r2SCAN gives Hf6Al2N in Fm-3m a total magnetic moment per atom of 0.00 μB/atom. r2SCAN gives LiInSi2O6 in C2/c a total magnetic moment per atom of 0.00 μB/atom. HSE06 gives Mn3Mg8O11 in No. 166 a total magnetic moment per atom of 0.00 μB/atom. r2SCAN gives Ti4HfN4 (101) in No. 12 a WF of 3.01 eV. the study of a defect (r²SCAN, against HSE06's band edges) predicts that interstitial F in barium orthotitanate in No. 14 has a defect formation energy (DFE) with EF at the center of the band gap, under defect-favoring growth conditions of 0.83 eV and a F_i formation energy (EF at midgap, elemental F reference) of -3.02 eV. HSE06 predicts that WSn3O6 in No. 148 (carriers: electrons) has a HSE06 conduction-band effective mass in the light-mass direction of 0.88 m₀, an effective mass m* of electrons along the axis of largest mass from the HSE06 hybrid functional of 0.90 m₀, an assured m*_DOS,e (HSE06) of 1.78 m₀, a HSE06 Fermi surface complexity factor for electrons of 2.8, an assured HSE06 conduction-band complexity factor of 2.8 and a smallest HSE06-calculated vertical energy difference between the electron band and the next band near the CB edge of 0.37 eV. r2SCAN gives Nb10Si6N in P-31m a volume of 15.2 Å^3/atom. r2SCAN predicts that the (312) surface of Ni2B in I4/mcm (no spin) has a WF of 5.10 eV. r²SCAN+rVV10 gives AlCu2Sc6 in No. 71 a bulk elastic modulus of 75 GPa. r2SCAN gives ReSn7Ga16O32 in No. 8 a calculated band-gap energy of 0.58 eV. r2SCAN gives MgBa3Si2O8 in No. 15 an enthalpy of formation of -3.22 eV atom⁻¹. r2SCAN predicts that ThFe4Co in P-6m2 has a surface energy γ of the lowest-energy face in its most stable termination of 1.33 J m-2 and an electron work function for the energetically most favorable surface orientation and termination of 2.88 eV. r²SCANh gives Cu16Zn8Sn7MoS32 in Cm a volume of 19.7 Å^3/atom. r²SCAN+rVV10 predicts that ZnCd3S4 in No. 121 has a bulk elastic modulus of 67 GPa. RPBE predicts that Ga5Mn2 (100) in No. 127 has an Ead of N using RPBE of 0.10 eV. r²SCAN+U gives MoCaBaF7 in No. 14 (remark: the magnetic order is undecided) a largest atomic magnetic moment of 1.73 μ_B, a saturation magnetization of 0.23 T and a magnetic energy difference ΔE = E_other − EFM (lowest-energy other order) of 0.0 meV per magnetic atom. DD-r²SCANH with spin-orbit coupling gives SnIn2MgN4 in No. 121 an Eg^dir − Eg (DD-r2SCANH) of 0.00 eV. r2SCAN predicts that SnCu2Tl2S4 in No. 72 has a minimum site-exchange energy of two unlike atoms of 1.00 eV. r2SCAN gives SnGa4Sb2Se in No. 121 a bulk elastic modulus of 51 GPa. r2SCAN gives Zr8C3O2 in No. 12 a total magnetic moment per atom of 0.00 μB/atom. r²SCAN+U gives V3Ca2O9 in No. 9 a ρ_calc of 3.59 g/cm^3 and an energy relative to competing phases of 35 meV/atom. r²SCAN+rVV10 gives HfMgBr6 (01-12) in No. 148 a surface energy per unit area of 0.23 J m-2. r2SCAN gives Y2GaSbO7 in Imma a ρ_calc of 6.04 g/cm^3, an energy relative to competing phases of 2 meV/atom and a cohesion energy of 5.87 eV atom⁻¹. r²SCAN+rVV10 predicts that Ra4Sb4Se11 in No. 58 has a calculated band-gap energy of 1.37 eV.